DFT results

- Cu2Hg0.75Fe0.25GeS4 in I-42m, no. 121, random solid solution: DFT-r2SCAN mean separation between nearest-neighbor mercury and sulfur atoms 2.56 angstrom, mean separation between nearest-neighbor iron and sulfur atoms 2.34 angstrom
- Mn0.5Al0.5B2 in P6/mmm, no. 191, random solid solution: DFT-r2SCAN mean separation between nearest-neighbor aluminum and boron atoms 2.36 angstrom, mean separation between nearest-neighbor manganese and boron atoms 2.37 angstrom
- Mg0.267Cd0.733CN2 in R-3m, no. 166, random solid solution: DFT-r2SCAN mean separation between nearest-neighbor cadmium and nitrogen atoms 2.37 angstrom, mean separation between nearest-neighbor magnesium and nitrogen atoms 2.22 angstrom
- Y0.267Zr0.733Si in Cmcm, no. 63, random solid solution: DFT-r2SCAN mean separation between nearest-neighbor zirconium and silicon atoms 2.83 angstrom, mean separation between nearest-neighbor yttrium and silicon atoms 2.89 angstrom
- ZnSnSb0.208As1.792 in I-42d, random alloy: r2SCAN+rVV10 mean separation between nearest-neighbor zinc and antimony atoms 2.60 angstrom, mean separation between nearest-neighbor zinc and arsenic atoms 2.46 angstrom, mean separation between nearest-neighbor tin and antimony atoms 2.77 angstrom, mean separation between nearest-neighbor tin and arsenic atoms 2.62 angstrom
- CdS0.257Se0.743 in F-43m, no. 216, random solid solution: r2SCAN+rVV10 mean separation between nearest-neighbor cadmium and selenium atoms 2.64 angstrom, mean separation between nearest-neighbor cadmium and sulfur atoms 2.54 angstrom
- PtSe1.52Te0.48 in P-3m1, no. 164, random solid solution: r2SCAN+rVV10 mean separation between nearest-neighbor platinum and tellurium atoms 2.65 angstrom, mean separation between nearest-neighbor platinum and selenium atoms 2.53 angstrom
- Pb0.762Ba0.238TiO3 in P4mm, no. 99, random solid solution: DFT-r2SCAN mean separation between nearest-neighbor barium and oxygen atoms 2.77 angstrom, mean separation between nearest-neighbor lead and oxygen atoms 2.65 angstrom
- Y0.75Ca0.25Mo6S8 in R-3, no. 148, random solid solution: DFT-r2SCAN mean separation between nearest-neighbor calcium and sulfur atoms 2.98 angstrom, mean separation between nearest-neighbor yttrium and sulfur atoms 2.93 angstrom
- Fe1.25Ga0.75O3 in R-3c, random alloy: r2SCAN+U mean separation between nearest-neighbor iron and oxygen atoms 2.03 angstrom, mean separation between nearest-neighbor gallium and oxygen atoms 2.01 angstrom
- Mg1.75Ni0.25GeO4 in Fd-3m, no. 227, random solid solution: r2SCAN+U mean separation between nearest-neighbor nickel and oxygen atoms 2.07 angstrom, mean separation between nearest-neighbor magnesium and oxygen atoms 2.06 angstrom
- BaNb0.5Mo0.5O3 in Pm-3m, no. 221, random solid solution: r2SCAN+U mean separation between nearest-neighbor molybdenum and oxygen atoms 2.10 angstrom, mean separation between nearest-neighbor niobium and oxygen atoms 2.01 angstrom
- HgS0.114Te0.886 in F-43m, no. 216, random solid solution: r2SCAN+rVV10 mean separation between nearest-neighbor mercury and tellurium atoms 2.82 angstrom, mean separation between nearest-neighbor mercury and sulfur atoms 2.59 angstrom
- In1.5Sc0.5O3 in Ia-3, random alloy: DFT-r2SCAN mean separation between nearest-neighbor indium and oxygen atoms 2.19 angstrom, mean separation between nearest-neighbor scandium and oxygen atoms 2.14 angstrom
- Pt0.25Ni0.75Si in Pnma, no. 62, random solid solution: DFT-r2SCAN ⟨dNN(Ni–Ni)⟩ 2.72 angstrom, mean separation between nearest-neighbor nickel and platinum atoms 2.75 angstrom, mean separation between nearest-neighbor nickel and silicon atoms 2.37 angstrom, ⟨dNN(Pt–Pt)⟩ 2.81 angstrom, mean separation between nearest-neighbor platinum and silicon atoms 2.47 angstrom
- Pb0.867Ge0.133Se in Fm-3m, random alloy: r2SCAN+rVV10 mean separation between nearest-neighbor lead and selenium atoms 3.07 angstrom, mean separation between nearest-neighbor germanium and selenium atoms 2.96 angstrom